Computed values

According to r2SCAN + T-matrix and Boltzmann transport, interstitial C in zinc-blende InP (F-43m) (charge +2, no free-carrier scattering, 1e20 defects/cm³) (remark: this method missed its lab check on dopants that give free carriers; the defect's scattering is probably a little low) has a lattice thermal conductivity at 300 K (free paths limited by boundaries to 20 nm) of 3.20 W/(m K), a lattice thermal conductivity at 300 K (free paths limited by boundaries to 100 nm) of 5.61 W/(m K) and a lattice thermal conductivity at 300 K (free paths limited by boundaries to 1000 nm) of 8.35 W/(m K).
According to DD-PBE0 on HSE06 geometries, technetium at the gallium position in monoclinic Ga2O3 (charge +2, spin 1, on the Ga site with 6 O at a mean 2.00 Å, about C1 symmetry, nucleus: Ga with 6 O at 1.91 to 2.18 Å, 3.17 Å from the atom with the most spin) has a quadrupole coupling eQVzz/h of ⁶⁹Ga of 13.0 MHz and a net spin on the atom (in its Voronoi cell) of 0.006 electrons.
At the rev-vdW-DF2//r2SCAN+rVV10 level, the ligand transfer F* + AlCl(CH3)2 → CH3* + AlFCl(CH3), which hands CH3 to a top Ga atom (originally bonded to 3 N and 3 F) on GaN (0001) slab carrying 0.75 F per top Ga (1.40 nm² cell) (remark: not checked against measurements; other bonds change too; the polar slab has an unscreened field) shows an adsorption energy before reaction (negative if bound) of -2.66 eV, a reaction energy (from the separated reactants to the separated products) of -0.85 eV and a desorption energy of the gaseous product of 3.08 eV.
At the RPBE//r2SCAN+rVV10 level, the ligand transfer F* + SiCl2(CH3)2 → Cl* + SiFCl(CH3)2, which hands Cl to a top Ga atom (originally bonded to 6 F) on GaF3(01-12) surface at a six-coordinate site (2.01 nm² cell) (remark: r2SCAN+rVV10 missed its lab check on barriers; a barrierless path may exist; a lower path may exist; the barrier may be largely the molecule's release from another site; the saddle may be that of another motion) shows an activation barrier (from the adsorbed state) of 0.57 eV, a transition-state energy (relative to the separated reactants) of 0.70 eV, a reverse barrier (from the adsorbed products) of 1.28 eV and an overall barrier (largest rise from any state to a later one, desorption included) of 0.70 eV.
At the LAK level, Ag2 Ca1 (Imma, no. 74) (remark: not checked against measurements) shows a ballistic conductance per area (across the (001) plane) of 0.479 ×10¹⁵ S/m², a ballistic conductance per area (across the (100) plane) of 0.549 ×10¹⁵ S/m², a ballistic conductance per area (across the (010) plane) of 0.414 ×10¹⁵ S/m², a ballistic conductance per area (across the (110) plane) of 0.544 ×10¹⁵ S/m², a ballistic conductance per area (across the (101) plane) of 0.543 ×10¹⁵ S/m² and a ballistic conductance per area (across the (011) plane) of 0.446 ×10¹⁵ S/m².
At the r2SCAN+rVV10 level, one strontium atom on an unsupported 1H-MoS2 monolayer with two neighbouring columns of sulfur removed (at the transition state for passing through) shows a distance from the sheet's mid-plane of 0.00 Å, a Bader charge of Sr of 1.23 e, a Hirshfeld moment of Sr of 0.10 μB, a net spin moment of 2 μB, a shortest Sr-Mo distance of 2.42 Å and a shortest Sr-S distance of 2.94 Å.
At the r²SCAN level, W at the coherent interface of Rh(111) with Ru(0001) (substituting for Rh 3.3 Å from the interface plane, one solute atom per 0.75 nm², matched at 1:1 surface cells, rotated by 0°, Ru strained by -0.6% and -0.6%) (remark: not checked against measurements; an idealized interface, with no sites tried inside the Ru) shows a segregation energy from a substitutional site in bulk Rh (negative if bound) of 0.19 eV.
According to HISS, a missing gallium atom with 3 added H near the interface of amorphous Al2O3 on amorphous InGaZnO4 (2.2 Å into the amorphous InGaZnO4 from interface 1) (remark: one site in one model; the passivant doesn't stay bonded at the defect; the defect moves or rebonds away from this site; includes a wider rearrangement of the stack; its depth differs with its charge; the same calculation in HSE06 missed its lab check) has a transition level above valence band of amorphous InGaZnO4 (+2/0) of 1.99 eV.
According to r²SCAN, Zr(Mg) in Mg1 O1 (Fm-3m, no. 225) (net spin 0 μB at charge +2 and 1 μB at charge +1) (remark: this method missed its lab check) has a transition level above valence band (+2/+1) of 4.17 eV and a transition level below conduction band (+2/+1) of 1.52 eV.
According to RPBE//rev-vdW-DF2, Si3H8 on Si-terminated TaSi2(10-12) with a preadsorbed CH3 density of 7.9 × 10¹⁴ cm⁻² (1.53 nm² cell) (remark: the same calculation in rev-vdW-DF2 missed its lab check on clean surfaces; the surface itself rearranges; the layer rearranges into a lower form than its reference; an adsorbed state may be short-lived; it may split as it lands; the layer has a lower arrangement that the search missed; the clean surface was searched harder than the layer; it binds differently on the clean surface) has a change in adsorption energy from the clean surface (positive if weaker) of 0.34 eV.
According to HSE06-D3(BJ)//r2SCAN+rVV10 with a CCSD(T) cluster correction, the etch step (*Si)Si(OH)3 + H2O(g) + H2O(g) → *SiH + H2O(g) + Si(OH)4(g) (H2O breaking the last Si-Si back bond, with a second H2O as the proton's relay; once the site has reacted with 2 H2O) on Si(110), with one H on each top Si atom (1.25 nm² cell) (remark: r2SCAN+rVV10 missed its lab check on barriers; a lower path may exist; in some methods the barrier is that of a needless saddle; the relay never takes the proton) has an activation barrier (from an intermediate) of 1.42 eV, a transition-state energy (relative to the separated reactants) of 0.45 eV and an overall barrier (largest rise from any state to a later one, desorption included) of 1.42 eV.
At the optB88-vdW on rev-vdW-DF2 geometries level, an ordered monolayer of the carboxylic acid C13H10O2 (R-COOH → RCOO* + ½ H2, R = biphenyl-4-yl) on clean Ni(111) (4.81 molecules per nm², 2 per cell) (remark: not checked against measurements; noisy by about 0.05 eV) shows a work function of the uncoated surface of 5.38 eV.
According to HSE06, the N(O)-N(O) associate in baddeleyite-type HfO2 (on the O site with 3 Hf neighbours at a mean 2.08 Å and the O site with 3 Hf neighbours at a mean 2.08 Å, net spin 0 μB at charge 0 and 1 μB at charge -1, in a metastable form at charge -1) (remark: it has rearranged away from the named sites; one charge is never the lowest (negative U); such energies were too low in their lab check) has a vertical photoionization energy (electron release from charge -1) of 2.03 eV.
According to harmonic transition-state theory on rev-vdW-DF2, hydrogen transfer to the surface (SiH2Cl2* → SiHCl2* + H*) on Si-terminated C54-TiSi2(111) with an initial I adatom density of 5.9 nm⁻² (1.36 nm² cell) (remark: this method missed its lab check on clean surfaces' barriers; the surface itself rearranges; the layer rearranges into a lower form than its reference; the layer has a lower arrangement that the search missed; counts from the reactant's rearranged layer; the top may be too high, as its layer is in a higher form than the reactant's) has a log10 of the forward rate constant in s⁻¹ (200 °C) of -0.4, a log10 of the forward rate constant in s⁻¹ (300 °C) of 1.7 and a log10 of the forward rate constant in s⁻¹ (400 °C) of 3.2.
According to PBEsol at r2SCAN's lattice, S on C's site next to interstitial H in C (Fd-3m) (charge 0, Cs symmetry) has a bond length H-S (at the defect) of 1.297 Å.
At the HSE06 on r2SCAN geometries level, a Zn atom (bonded to 5 O at 2.03 to 2.08 Å) (the higher in coupling of 2 such) in amorphous In-Ga-Zn oxide (In:Ga:Zn = 5:1:6) (defect-free, quenched sample 5) (remark: such values missed their lab check; a learned potential made the glass) shows a quadrupole coupling C_Q of ⁶⁷Zn of 23.9 MHz.
According to r2SCAN+rVV10, perovskite (SrZrO3)_8 containing 1 Zr-site Al and 1 O-site F (lowest arrangement found, stress-free, space group P1, pseudocubic axes a ≤ b ≤ c) (remark: not checked against measurements; includes local shifts around the defects) has a mean polar displacement of Zr along a of 0.000 Å, a mean polar displacement of Zr along b of 0.006 Å and a mean polar displacement of Zr along c of 0.032 Å.
According to HSE06 on r2SCAN geometries, an O atom (bonded to 3 Ga; 2.86 Å from the defect) at an O vacancy holding one H (charge +1; as H on metal; the missing O was bonded to 3 Ga; nearest metals Ga at 1.8 Å, Ga at 1.9 Å, Ga at 2.2 Å, Ga at 3.6 Å and Ga at 3.8 Å) in amorphous In-Ga-O with In:Ga = 1:5 (remark: such values missed their lab check; a learned potential made the glass) has a quadrupole coupling C_Q of ¹⁷O of 6.07 MHz.
According to rev-vdW-DF2, CH3CH(CH3)OH on PF3-precovered Ir(111) (2.9 PF3/nm²) (1.03 nm² cell) has a shortest bond from adsorbate O to surface Ir of 2.23 Å, a longest C-C bond length within the adsorbate of 1.52 Å and a C-O bond length within the adsorbate of 1.48 Å.
At the DD-PBE0 on HSE06 geometries level, the C(B)-H(i) associate in zinc-blende BN (charge +1, spin 1/2, about C3v symmetry, nucleus: N with 4 B at 1.53 to 1.57 Å, 3.69 Å from the atom with the most spin, mean of 3 alike) shows an isotropic ¹⁴N hyperfine coupling a of 3.32 MHz, an axial ¹⁴N hyperfine coupling b (A∥ = a + 2b) of 0.48 MHz, a quadrupole coupling eQVzz/h of ¹⁴N of 0.14 MHz and a net spin on the atom (in its Voronoi cell) of 0.007 electrons.
According to HSE06 on r2SCAN geometries, an O atom (bonded to 2 In and 1 Ga; 3.38 Å from the defect) at an O vacancy (charge +2; the missing O was bonded to 3 In and 1 Ga; nearest metals In at 2.4 Å, In at 2.4 Å, In at 2.5 Å, Ga at 2.6 Å and Ga at 2.6 Å) in amorphous phase of In-Ga-Zn-O with 2:3:1 cation stoichiometry (remark: such values missed their lab check; a learned potential made the glass; includes a lasting rearrangement of the glass) has a quadrupole coupling C_Q of ¹⁷O of 5.79 MHz.
According to r2SCAN+rVV10, the reaction Hf(OCH3)4* → Hf(OCH3)4(g) at the added Hf atom (originally bonded to 6 F) on HfF4(100) with one added HfF4 unit (1.52 nm² cell) (remark: not checked against measurements) has a desorption energy of the etch product of 3.39 eV.
At the HISS level, Mg on Ge's site in alpha-quartz GeO2 (P3121) (net spin 0 μB at charge 0 and 1 μB at charge -1, in a metastable form at charge 0) (remark: it has rearranged away from the named sites; a lower electronic state was found; from an extrapolated curve; such values missed their lab check) shows a relaxation energy (charge -1, from the geometry of charge 0) of 5.18 eV.
At the ωB97M-V//ωB97X-D3(BJ) level, the gas-phase insertion NbH3Cp2 + SiF2 → NbH2(SiHF2)Cp2 (remark: this method missed its lab check on transition metals' reaction enthalpies) shows a reaction enthalpy at 298 K of -195.7 kJ/mol, a Gibbs energy of reaction at 100 °C and 1 bar of -129.3 kJ/mol, a Gibbs energy of reaction at 200 °C and 1 bar of -111.3 kJ/mol, a Gibbs energy of reaction at 300 °C and 1 bar of -93.5 kJ/mol and a Gibbs energy of reaction at 400 °C and 1 bar of -75.8 kJ/mol.